DFT results

RbLiSiF6 (P312) was studied in PET-MAD-S 1.6 (machine-learned potential) (remark: without LO-TO splitting), where its highest phonon wavenumber at q = 0 (without LO–TO splitting) equals 748 1/cm.

Cr3Au (Cmmm) was studied in SevenNet-0 (machine-learned potential) (remark: not the ground state), where its formation energy equals 0.12 eV/atom.